Q: What does r2SCAN+U give for CsFeO2 (I-42d)?
A: The total magnetic moment per atom is 0.00 μB/atom.

Task: estimate the DFT (r2SCAN) result for ScGeTaN4 (P41).
Answer: total magnetic moment per atom 0.00 μB/atom